crystal  symmetry  system  method  remark  result
Al7BN8  Cm  Sc on Al's site, an ordered alloy, on the 4b site with 4 N neighbours at a mean 1.90 Å  r2SCAN with HSE06 band edges  such peaks were too low in GaN  peak emission energy Eem for hole capture at charge -1 (if radiative) 3.34 eV
cubic ZnS  -  interstitial Ti (Ti_i)  r2SCAN with HSE06 band edges  a lower state may be missing; such peaks were too low in GaN  peak emission energy Eem for hole capture at charge +1 (if radiative) 1.47 eV
stibnite Sb2S3  #62  interstitial C (C_i)  r2SCAN+rVV10 with HSE06 band edges  a lower state may be missing; such peaks were too low in GaN  peak emission energy Eem for hole capture at charge +3 (if radiative) 0.53 eV
ordered In0.125Al0.875N  #8  Sr replacing Al (Sr_Al), ordered-alloy cell, site 2a, N coordination number 4, mean interatomic distance to these N atoms 1.91 Å  r2SCAN with HSE06 band edges + a polaron self-interaction correction  such peaks were too low in GaN; this method missed its lab check on levels  luminescence band maximum for radiative capture of an electron by the defect with charge 0 2.48 eV
LiNbO3-type LiTaO3  -  interstitial As (As_i)  r2SCAN with HSE06 band edges  a lower state may be missing; such peaks were too low in GaN  peak emission energy Eem for hole capture at charge -1 (if radiative) 2.49 eV
ordered GeSe0.25S0.75  #2  Al replacing Ge (Al_Ge), ordered-alloy cell, site 2i, S coordination number 3, mean interatomic distance to these S atoms 2.44 Å  r2SCAN+rVV10 with HSE06 band edges  a charge may not be stable; such peaks were too low in GaN; this method missed its lab check on levels  peak emission energy Eem for hole capture at charge -1 (if radiative) 0.43 eV
ordered PbZr0.5Ti0.5O3  #160  vanadium replacing Ti  r2SCAN with HSE06 band edges  such peaks were too low in GaN; this method missed its lab check on levels  peak emission energy Eem for hole capture at charge 0 (if radiative) 1.11 eV
rhombohedral YOF  #166  Ba replacing Y (Ba_Y)  r2SCAN with HSE06 band edges + a polaron self-interaction correction  a charge may not be stable; such peaks were too low in GaN; this method missed its lab check on levels  luminescence band maximum for radiative capture of an electron by the defect with charge 0 3.89 eV